A missing magnesium atom (VMg) in MgO (magnesium oxide) (q = +2, S = 2, ~D4h symmetry) was studied in PBEsol on HSE06 geometries (remark: HSE06, which gave the structure, may spread the hole too far; not a gapped ground state in this method), where its total spin-up minus spin-down population of the Mg atoms equals -0.05 electrons and its total spin-up minus spin-down population of the O atoms equals 4.05 electrons.